First-principles data

| compound | space group | theory | result |
|---|---|---|---|
| TiAuGa | P63/mmc | r²SCAN | gold electric field gradient (Vzz) 17.3 ×10²¹ V/m²; Au quadrupolar asymmetry parameter ηQ 0.00 |
| Mg2PtSi2 | P4/mbm, No. 127 | r²SCAN | magnesium electric field gradient (Vzz) -0.65 ×10²¹ V/m²; platinum electric field gradient (Vzz) 21.7 ×10²¹ V/m²; Pt quadrupolar asymmetry parameter ηQ 0.00 |